First-principles data

r2SCAN+rVV10 run on ordered In0.5Ga0.5S(113) surface [No. 36] finished: surface energy γ = 0.69 J/m²
r²SCAN run on Y4AlO6(AsO4) [No. 9], neutral O vacancy defect finished: vacancy-induced Δμ_tot = 0.00 Bohr magnetons
HSE06, as a correction to r2SCAN+rVV10 run on Ba4LaAsS4 [I4/m], (130) surface finished: HSE06 ionisation potential (IP) = 3.72 eV, hybrid-functional (HSE06) electron affinity at the most stable facet = 2.31 eV
r²SCAN run on Pb3P4O13 [No. 1] finished: density ρ = 5.66 g cm⁻³, formation energy with respect to competing phases = 4 meV atom⁻¹, atomization energy per atom = 5.10 eV per atom
r²SCAN run on YMnFeO4 [C2/m] finished: density ρ = 4.97 g cm⁻³, atomization energy per atom = 5.89 eV per atom
r2SCAN, from the Fermi surface run on Hf11ZrNi12 [No. 44] finished: average plasma frequency = 3.56 eV
r2SCAN+rVV10 run on ordered Hg0.25Zn0.75Te [No. 26] finished: density ρ = 6.35 g cm⁻³, formation energy with respect to competing phases = 15 meV atom⁻¹, atomization energy per atom = 2.40 eV per atom
r²SCAN run on VMoC [No. 62] finished: density ρ = 7.60 g cm⁻³, formation energy with respect to competing phases = 39 meV atom⁻¹, atomization energy per atom = 6.36 eV per atom, DOS at EF = 0.53 per eV per atom
r2SCAN+rVV10 run on Na3AlTe3 [No. 64] finished: effective static dielectric constant seen by a point charge = 8.2
HSE06 run on AgNiVO4 [R-3] finished: calculated smallest direct gap = 3.67 eV
r²SCAN run on Sr6MgCu22 [No. 225] finished: density ρ = 6.41 g cm⁻³, formation energy with respect to competing phases = 67 meV atom⁻¹, atomization energy per atom = 3.38 eV per atom, DOS at EF = 0.37 per eV per atom
r²SCAN run on Cu2MgGeSe4 [No. 121] finished: enthalpy of formation = -0.58 eV per atom
r2SCAN+rVV10 run on TlPt2Se3(0001) surface [No. 164] finished: surface energy γ = 0.24 J/m²
r²SCAN run on RbB4CN3 [No. 15] finished: atomic volume = 14.3 Å3/atom
r²SCAN run on orthorhombic LaScO3 [Pnma] finished: incompressibility = 167 GPa
r2SCAN+rVV10 run on CsIrTe2 [R-3m] finished: atomic volume = 30.3 Å3/atom